Crystal; Space group; System; Theory; Remark; Result
CF2 adsorbed on hydroxylated monoclinic HfO2(-111), with 2.3 terminal OH, 2.3 bridging OH and 2.3 H2O per nm²; -; coverage 0.76 per nm², reacted: split into CF (on O) and F (on Hf), 1 C-F bond opened; rev-vdW-DF2//r2SCAN+rVV10; "not checked against measurements; other products may be lower"; reactive adsorption energy relative to the gas-phase molecule (negative = exothermic) -2.03 eV
non-polar orthorhombic (Pbcn) Hf0.5Zr0.5O2; -; clamped to the polar phase's (001) plane at -1% biaxial strain, in its own lowest orientation, one quasi-random Hf16Zr16O64 cell; DFT-PBEsol; not checked against measurements; energy difference from the polar Pca2_1 film, E − E_film(Pca2_1) 76.9 meV per formula unit
alpha-cristobalite SiO2 (101) surface carrying 4.9 × 10¹⁴ single silanols/cm²; -; band of the umbrella of CH3 bonded to N (4 modes per cell) at the reacting site after the step O-H* + HfCp(NMe2)3 → O-Hf(C5H5)(NMe2)2* + HNMe2, cell area 1.6 nm²; r2SCAN+rVV10; "not checked against measurements; the product may have lower forms"; absolute IR intensity A per cell (E-field perpendicular to the surface) 0.3 km/mol
InGaZnO4; P2/m, No. 10; pair made of a Si-for-Ga substitution and an O vacancy defect, cation-ordered cell, O site with 1 Ga + 3 In neighbours and average bond length 2.15 Å, M = 0 μB at charge +3, M = 1 μB at charge +2; DFT-HSE06; "one charge is never the lowest (negative U); the pair isn't bound at some charges; such barriers missed their lab check, and real ones can be far lower"; classical hole capture barrier at charge +2 from the configuration coordinate diagram 0.73 eV
4H-SiC(0001), with one H on each top Si atom; -; "Cl atom (in Cl3Hf; bonded to Hf; Cl-Hf 2.33 Å) of the adsorbed product of the step Si-H* + HfCl4 → Si-HfCl3* + HCl, coverage 1.02 per nm²"; r2SCAN+rVV10; the product may have lower forms; vertical offset Δz from the highest non-H atom of the pre-adsorption surface 3.8 Å
isolated neutral S–Zr diatomic system; -; spin-polarized (unrestricted), lowest state found; scalar-relativistic ωB97M-V; unlike r2SCAN's; "net number of unpaired electrons at 1.8 Å 0.00; net number of unpaired electrons at 2 Å 0.00"
GaAs; F-43m, No. 216; Si substituting for Ga at the As core of a 30° Shockley partial, Burgers vector 1/6⟨112⟩, line along ⟨110⟩, glide plane (111), core structure: glide set, with its core atoms paired along the line, one defect per 16.0 Å of line; DFT-r2SCAN; "this method missed its lab check in Si; includes the potential of a charged line, which depends on the cell"; "binding energy to the dislocation (positive = attractive) at a Fermi level 0.1 eV above the VBM 0.07 eV; binding energy to the dislocation (positive = attractive) at a Fermi level 0.65 eV above the VBM 0.53 eV"
gaseous RhClBr2⁺; -; quartet, cation of: dibromochlororhodium; PBE0-D3(BJ)//ωB97X-D3(BJ); "a ground state's spin is unsure; the ion may have a lower form"; E_el(doublet) − E_el(quartet) 0.19 eV
aqueous Si-O scission with HCl as the etching species (Si(OSiH3)2(OH)-OSiH3 cluster for SiO2); -; direct reaction with 1 M pre-associated etchant without forming an adduct, 3 extra explicit solvent waters; PBE0-D3(BJ)/SMD//B3LYP-D4; this method missed its lab check; "Gibbs free energy of the reactant complex relative to the separated reactants at 25 °C 19.3 kJ mol⁻¹; ΔG(TS) vs. isolated reactants at 25 °C (Si–Cl formation, Si–O scission, 2 H transfers) 95.5 kJ mol⁻¹; relative free energy of the product complex (PC) at 25 °C, with the sum of the isolated reactants set to zero 59.8 kJ mol⁻¹"
amorphous GaZnO_x (Ga/Zn = 5/1); -; "Ga atom (neighbours O at 1.80, 1.84, 1.85 and 1.89 Å; nearest metal Ga at 3.01 Å), defect-free quenched configuration #2"; LAK ΔSCF on r2SCAN geometries; "not checked against measurements; a learned potential made the glass"; Ga 2p core-level binding energy shift relative to the Ga average in the defect-free film -0.02 eV
Pt_1 on Ni(110); -; -; RPBE; the same calculation in r2SCAN+rVV10 missed its lab check on barriers; "lowest hopping diffusion barrier 0.515 eV; activation energy for adatom hopping in the second easiest direction 1.497 eV; E_a (exchange mechanism, adatom with surface atom) 0.484 eV"
cubic BP; -; Mo-for-B substitution, defect density 1e20 cm-3, +1 charge state, 2 unpaired spins, electron-phonon scattering not included; HSE06 (partly with r2SCAN force constants) + T-matrix and Boltzmann transport; "the same calculation in r2SCAN missed its lab check on dopants that give free carriers; leaves out scattering by the defect's spin or reorientation; from a small supercell, whose images affect the defect strongly"; "lattice thermal conductivity at 300 K with defect scattering from the mass difference only 162 W/m·K; phonon thermal conductivity at 300 K with defect-induced force-constant changes but no mass difference 183 W/m·K"